Simulation summary

[PET-OMat-S (machine-learned potential)] WNb4Si3 (space group I4/mcm): formation energy per atom = -0.6 eV per atom
[hybrid DFT (HSE06)] PbZn2Pt6Sb3 (space group Pm): formation energy per atom = -0.5 eV per atom
[r2SCAN+rVV10] SnFeOsZr (space group P-43m): formation energy per atom = -0.2 eV per atom
[optPBE-vdW] Al5Cu3Ir2 (space group C2/m) (remark: doubtful: it includes the strain energy of another functional's geometry): formation energy per atom = -0.5 eV per atom
[DFT (r2SCAN)] Cu4Ni5 (space group I4/mmm) (remark: doubtful): formation energy per atom = 0.1 eV per atom
[MACE-MPA-0 (machine-learned potential)] Ru3ZrHf2Ge2Si (space group Amm2): formation energy per atom = -0.9 eV per atom
[r2SCAN+SOC] NbTiGe (space group P-62m) (remark: doubtful: it includes the strain energy of another functional's geometry): formation energy per atom = -0.6 eV per atom
[hybrid DFT (HSE06)] Ba2PtAl2 (space group R-3m) (remark: doubtful: it includes the strain energy of another functional's geometry): formation energy per atom = -0.6 eV per atom
[hybrid DFT (HSE06)] TlKTe2 (space group I4/mcm): formation energy per atom = -0.6 eV per atom
[DFT (PBEsol)] ilmenite-type ZnGeO3 (space group R-3): formation energy per atom = -1.6 eV per atom
[hybrid DFT (HSE06)] Al6As5N (space group P31m) (remark: doubtful: it includes the strain energy of another functional's geometry): formation energy per atom = -0.7 eV per atom
[hybrid DFT (HSE06)] Ni5S5O3 (space group Cm) (remark: doubtful: it includes the strain energy of another functional's geometry): formation energy per atom = -0.3 eV per atom
[DFT (PBEsol)] Pt5Rh2Fe2 (space group Fmmm): formation energy per atom = -0.1 eV per atom
[DFT (r2SCAN)] AlCoIrMn (space group F-43m): formation energy per atom = -0.6 eV per atom
[DFT (PBEsol)] Mn2Cu2Rb2TeS3 (space group C2) (remark: not the ground state): formation energy per atom = -0.6 eV per atom
[PET-MAD-S 1.6 (machine-learned potential)] TiTl2Cl2Br4 (space group C2/m): formation energy per atom = -1.5 eV per atom
[r2SCAN+rVV10] MnSbTe (space group P3m1), ultrathin sheet, 1-layer: formation energy per atom = 0.0 eV per atom
[MS-PBEl] AgCd4Pd4 (space group Imm2) (remark: doubtful: it includes the strain energy of another functional's geometry): formation energy per atom = -0.3 eV per atom
[r2SCAN+SOC] ZnCuHf (space group P-62m) (remark: doubtful: it includes the strain energy of another functional's geometry): formation energy per atom = -0.3 eV per atom
[DFT (r2SCAN)] GaBa (space group P6_3/mmc): formation energy per atom = -0.4 eV per atom
[AM05] Rb2MgFeH6 (space group P-3m1): formation energy per atom = -0.3 eV per atom
[DFT (r2SCAN)] Ga4In3Ge2 (space group P-62m): formation energy per atom = 0.1 eV per atom
[r2SCAN+SOC] HgAg2GeSe3Te (space group Cm) (remark: doubtful: it includes the strain energy of another functional's geometry): formation energy per atom = -0.2 eV per atom
[DFT (PBEsol)] BiIn3Se (space group P2_1/m): formation energy per atom = -0.1 eV per atom